Computed values

SrAgCu$_2$ (space group R3m, No. 160), (11$\bar{2}$0)-oriented surface, 6.4 Å thick by PET-MAD-S 1.6 (machine-learned potential) => surface energy 0.94 J m⁻²
SrCaMgP$_2$, (110) film, ~8 Å thick, indexed on the ordered crystal's axes, outermost Ca replaced by Hg by HSE06 => calculated bandgap energy 1.50 eV
Ag$_{12}$In$_3$Sn (space group Fmmm, No. 69) by r²SCAN+D3(BJ) => electronic density of states near the Fermi level (within about 0.4 eV) 0.297 states/eV per atom
Ga$_8$Se$_3$S$_5$ (space group P3m1, No. 156), neutral S-on-Se antisite defect (site 3 of 3), supercell of 48 atoms by DD-r²SCANH => calculated largest energy gap near the Fermi level 2.635 eV, calculated HOMO-LUMO gap 2.635 eV
V$_3$Au$_2$ (space group I4/mmm, No. 139), (110)-oriented surface, 4.3 Å thick by TM (remark: doubtful: it includes the strain energy of another functional's geometry) => surface energy 2.11 J m⁻²
CaIr4Si2 (space group P42/mnm), (001) surface, 9.6 Å film by HSE06 (remark: doubtful: it includes the strain energy of another functional's geometry) => surface energy 2.40 J m⁻²
Mn$_2$Pd$_3$Au$_6$ (space group C2/m, No. 12), (001)-oriented surface, 9.8 Å thick by optPBE-vdW => electronic density of states near the Fermi level (within about 0.2 eV) 0.416 states/eV per atom, spin polarization P close to the Fermi level -21.01 %, highest spin magnetic moment among all atomic sites 4.027 μ_B
AuAg$_5$ (space group P4/mmm, No. 123), (110)-oriented surface, 8.2 Å thick by r²SCAN => surface energy 1.04 J m⁻²
TiVO$_4$ (space group C222$_1$, No. 20), (110)-oriented surface, 4.6 Å thick by r²SCAN+D3(BJ) => CBM depth below vacuum 5.34 eV
PtCu (space group Pmc2$_1$, No. 26), Pd on the Pt site (next to 9 Cu and 3 Pt), 1 in every 12 substituted by HSE06 => electronic density of states near the Fermi level (within about 0.4 eV) 0.441 states/eV per atom
hafnium dioxide (space group C2/m, No. 12) by r²SCAN => length of lattice vector a 6.033 Å, b 8.834 Å, lattice parameter c 5.650 Å, crystallographic density D$_x$ 8.144 g/cm³, ⟨d$_{NN}$⟩ 2.040 Å, lattice parameter β (conventional cell) 121.2 ° [measured: HfO2 (phase not stated): density 10.2 g/cm³]
HgZn3Te4 (space group Pmn21), Bi substituting for Hg, 1 in 4 by HSE06 => substitutional energy 1.94 eV